First-principles data

1. (Mg, Hf)-codoped w-Al0.75Sc0.25N with Mg on 8.33% and Hf on 8.33% of cation sites, fully relaxed, single Al28Sc12Hf4Mg4N48 SQS: r2SCAN+rVV10 average effective coordination number of Mg 3.9, average length of bonds to Mg 2.072 Å, average effective coordination number of N 3.8, average length of bonds to N 1.957 Å
2. isolated neutral I–Re atom pair, lowest electronic state found, head-on collision, vs. center-of-mass energy: scalar-relativistic CCSD(T) (remark: not checked against measurements; lacks spin-orbit coupling, which matters here) apsis of the collision at 1 eV 2.075 Å, apsis of the collision at 3 eV 1.981 Å, apsis of the collision at 10 eV 1.798 Å, apsis of the collision at 30 eV 1.571 Å, apsis of the collision at 100 eV 1.281 Å
3. Si⁻ formation from gaseous Si(SiH3) by electron attachment with loss of neutral SiH3: CCSD(T)//ωB97X-D3(BJ) (remark: not checked against measurements) thermochemical threshold E_th(0 K) 1.07 eV
4. the gas-phase dissociative electron attachment e⁻ + Ir(CO)(PF3) → Ir(PF3)⁻ + CO: r2SCAN-D4//ωB97X-D3(BJ) (remark: not checked against measurements; includes a large, rough spin-orbit shift; a ground state's spin is unsure) thermochemical threshold E_th(0 K) 1.02 eV
5. gaseous GeClI2, name: chlorodiiodogermyl radical: ωB97M-V//ωB97X-D3(BJ) contribution of iodine 5p atomic orbitals to the molecular orbital that loses an electron on vertical ionization 43 %, contribution of germanium 4p atomic orbitals to the molecular orbital that loses an electron on vertical ionization 24 %, contribution of germanium 4s atomic orbitals to the molecular orbital that loses an electron on vertical ionization 19 %, contribution of chlorine 3p atomic orbitals to the molecular orbital that loses an electron on vertical ionization 11 %, RMS radius of the orbital vacated by vertical ionization 2.3 Å
6. elementary step BH2* + * → BH* + H* on Mo(110): RPBE//rev-vdW-DF2 forward activation barrier from the adsorbed reactant 0.38 eV
7. NiO(CH2CHCH2) adsorbed on the Ni (111) facet: r2SCAN+rVV10//rev-vdW-DF2 (remark: the same calculation in rev-vdW-DF2 missed its lab check) formation energy taking Ni(s), CH4(g), H2O(g) and H2(g) as the reference states 2.86 eV
8. Ge(100)-(2×1), with one OH and one H on each dimer, and every OH on the same side of the row, band of the skeletal bend at Hf bonded to three N and O (mixed with the torsion of CH3 bonded to N; skeletal bend at N bonded to two C and Hf; one mode per cell) at the reacting site after the step O-H* + Hf(NMe2)4 → O-Hf(NMe2)3* + HNMe2, 1.3 nm² cell: rev-vdW-DF2 (remark: the product may have lower forms) harmonic vibrational wavenumber ν̃ 317 cm⁻¹
9. gas-phase reaction Ti2F8 → 2 TiF4: rev-vdW-DF2//PBE0-D3(BJ) (remark: not checked against measurements) 298 K dissociation enthalpy 15.9 kJ/mol
10. SiO2(101) (α-cristobalite, single SiOH: 4.9 nm⁻²), O atom (in C3H9HfO3; bonded to C and Hf; accepting an H bond from O; one of 3 alike) of the adsorbed product of the step O-H* + Hf(OMe)4 → O-Hf(OMe)3* + MeOH, 0.61 nm⁻² coverage: r2SCAN ΔSCF on r2SCAN+rVV10 geometries (remark: not checked against measurements; the product may have lower forms) ΔBE(O 1s) vs. O bonded to C and Hf in Hf(OMe)4(g) 0.31 eV, initial-state part of the O 1s shift (relative to O bonded to C and Hf in gaseous Hf(OMe)4) 0.98 eV, final-state (screening) part of the O 1s shift (relative to O bonded to C and Hf in gaseous Hf(OMe)4) -0.67 eV
11. O vacancy in amorphous In–Zn–O with a cation ratio In:Zn of 1:2, structure 7, 156 atoms per cell: HSE06 (relaxed in HSE06) + transition-state theory with r2SCAN prefactors (remark: a learned potential made the glass; not checked against measurements) activation energy for defect diffusion (charge +2, 100–400 °C) 1.12 eV, log10 of the Arrhenius prefactor of the diffusivity in cm²/s for charge +2 between 100 and 400 °C -1.7
12. SiH3 adsorbed on Ni/Si-terminated NiSi(010) (axes b < a < c): RPBE//rev-vdW-DF2 (remark: the same calculation in rev-vdW-DF2 missed its lab check; a pose with a barely broken bond is lower; some starts fell apart, so it may be short-lived) formation energy ΔE_f with respect to gaseous SiH4 and H2 -0.40 eV